With r2SCAN+rVV10, we obtain for a free-standing ZrO2 slab (parent phase: polar orthorhombic Pca21, orientation: (011), cation layers: 12) (P along c, adsorption of 1 OH⁻ on the P+ surface and 1 H⁺ on the P− surface per 38 Å²) (remark: not checked against measurements) a surface energy (mean of both faces, relative to the crystal and free H2O at 0 K) of 1.34 J/m², an energy relative to the bulk monoclinic (P21/c) phase and free H2O at 0 K of 299.1 meV per cation and an energy of the crystal that it was cut from relative to the bulk monoclinic (P21/c) phase of 34.8 meV per cation. With PBEsol on r2SCAN+rVV10 geometries, we obtain for an unsupported (001) nanosheet comprising 6 cationic layers of m-HfO2 (P21/c) (substitutional NH on O sites, 1 per side per 26 Å² cell) (remark: not checked against measurements) a surface energy (mean of both faces, relative to the crystal and free NH3 and H2O at 0 K) of 2.30 J/m², an energy relative to the bulk monoclinic (P21/c) phase and free NH3 and H2O at 0 K of 631.3 meV per cation and an energy change from the bare film (per O replaced by NH, taking up NH3 and giving off H2O, negative if favorable) of 0.992 eV. Calculations on an unsupported (111) nanosheet comprising 3 cationic layers of m-Hf0.5Zr0.5O2 (P21/c) (alternating Hf/Zr planes, optimized in-plane lattice constants, areas from the as-cut cell, no adsorbates) with r2SCAN+rVV10 (remark: not checked against measurements) yield a surface energy (mean of both faces) of 1.51 J/m², an energy relative to the bulk monoclinic (P21/c) phase of 771.9 meV per cation and a magnitude of the difference between its faces' vacuum levels of 0.00 eV.